mBEEF predicts that neutral H at an interstitial site (H$_\text{i}$) in Ga$_3$Y$_{10}$Sb$_3$ (P$\bar{6}$2m) (calculated in a cell of 32 atoms) has a density of states within about 0.4 eV of the Fermi level of 0.606 states/eV per atom.